With DFT-HSE06, we obtain for substitutional Mn on the Ga or In site at the In<sub>0.5</sub>Ga<sub>0.5</sub>P/GaAs(001) heterointerface (areal density 1.56 × 10¹⁴ cm⁻²) an E<sub>seg</sub> (relative to bulk GaAs) of -0.20 eV, an E<sub>seg</sub> (relative to bulk In<sub>0.5</sub>Ga<sub>0.5</sub>P) of -0.11 eV and an impurity transfer energy from bulk GaAs to bulk In<sub>0.5</sub>Ga<sub>0.5</sub>P of -0.10 eV.